Computed values

Task: estimate the RPA@r2SCAN result for Ti4MoWC4 (space group Pm).
Answer: excess enthalpy over a mechanical mixture of R3m Ti₂WC₂ and R3m Ti₂MoC₂ -4.150 meV per atom